DFT results

Y4PdNi (C2/c)
functional: DFT-r2SCAN
mean density of states in a window of roughly ±0.4 eV centred on E_F: 1.104 states/eV per atom

AlAg3 (C2/m), (100) facet, slab thickness = 8.0 Å
functional: DFT-r2SCAN
remark: doubtful: the cells may differ in a second way, such as a distortion that only some of them made, so their differences needn't come from the stated change
E_surf: 1.10 J m-2

orthorhombic SZO (Pnma), Ge substitutional on O (site 1 of 2), site fraction 1/24
functional: GAM
net spin magnetic moment per cell: 2.001 μ_B
largest single-site spin moment (m_max): 0.654 μ_B

In3SbTe2 (Immm), (100) surface, 4.3 Å film
functional: SCAN+rVV10
remark: doubtful
work function φ: 4.66 eV